DFT results

[HSEsol] AgBiSn2Se4 [C2/m]: calculated band-gap energy = 0.2 eV
[r2SCAN+rVV10] CuTeI [P41]: ΔH_f = -0.1 eV atom⁻¹
[HSE06+D3] MgSiO₄H₂ [P2₁/c, No. 14]: average volume per atom = 7 Å³ per atom
[optB86b-vdW] KSbO3 [R-3]: ΔH_f = -1.7 eV atom⁻¹
[hybrid DFT (HSE06)] LiGePS [Pca2₁, No. 29]: calculated band-gap energy = 2.7 eV
[HSEsol] TiCs₂Se₃ [Cmcm, No. 63]: ΔH_f = -1.4 eV atom⁻¹
[DFT (r2SCAN)] BiPbO₂Br [Cmcm, No. 63]: ε_∞ (r2SCAN) = 5.69
[hybrid DFT (HSE06)] CsSmCdTe3 [Cmcm] (remark: 4f levels left out): calculated minimum direct band gap = 2.27 eV
[DFT (PBE)] CuTe₂I [P2₁/c, No. 14]: ρ = 5.24 g/cm3, energy relative to competing phases = -21 meV/atom, cohesive energy (E_coh) = 2.54 eV atom⁻¹
[DFT (r2SCAN)] GaMnLa [Amm2, No. 38]: magnetization M = 0.3 μB/atom
[DFT (r2SCAN)] Co2NiAl [P4/mmm]: average volume per atom = 11 Å³ per atom
[DFT (r2SCAN)] W₂ScNaO₈ [P2/c, No. 13]: ΔH_f = -2.7 eV atom⁻¹